Computed values

formula, case, theory, remark, isotropic ⁷³Ge hyperfine coupling a [MHz], axial ⁷³Ge hyperfine coupling b (A∥ = a + 2b) [MHz]
hexagonal germanium(IV) oxide, "hafnium substitutional on germanium next to a phosphorus substitutional on germanium, charge 0, spin 1/2, about C1 symmetry, nucleus: Ge with 3 O at 1.77 to 1.79 Å, with the most spin", PBEsol on HSE06 geometries, this charge is never the stable one; the isotropic part lacks core polarization, -736, -16.0
germanium, "interstitial vanadium, at the measured lattice, charge +2, spin 3/2, about Td symmetry, nucleus: Ge with 4 Ge at 2.45 to 2.52 Å and 1 V at 2.86 Å, 2.86 Å from the atom with the most spin, mean of 6 alike", DFT-HSE06, the isotropic part lacks core polarization, 0.08, -1.06